At the ωB97M-V//r2SCAN+rVV10 level, N2O adsorbed on H-terminated Si(110), with one H on each top Si atom (coverage 0.80 per nm², reacted: split into N2 (unbound) and O (on Si), 1 N-O bond opened) (remark: not checked against measurements; other products may be lower) shows an adsorption energy of the reacted state relative to the gas-phase molecule (negative if exothermic) of -4.66 eV.
According to RPBE-D3//r2SCAN+rVV10, adsorbed F2 on a dried amorphous SiO2 surface having strained, exposed Si atoms and 1.4 free OH groups per nm² (coverage 0.69 per nm², reacted: split into 2 × F (on Si), 1 F-F bond opened) (remark: the same calculation in r2SCAN+rVV10 missed its lab check; one small patch, and a learned potential made the glass; the surface is metastable, as it has a lower form; other products may be lower) has an adsorption energy of the reacted state relative to the gas-phase molecule (negative if exothermic) of -5.75 eV.